First-principles data

Calculations on an F atom (bonded to 4 Hf of the surface) of reacted NF3 (split into NO (with O from the slab, with no bond to the surface) and 3 × F (on Hf)) on a-HfO2 (6.7 F/nm²) (coverage 0.84 × 10¹⁴ cm⁻²) with PBEsol ΔSCF on r2SCAN+rVV10 geometries (remark: its lab check passed, but had no case like this; one small patch, and a learned potential made the glass; the surface is metastable, as it has a lower form; other products may be lower) yield a F 1s core-level binding energy (CLBE, from the surface's pre-adsorption vacuum level, aligned to one measured peak) of 691.19 eV.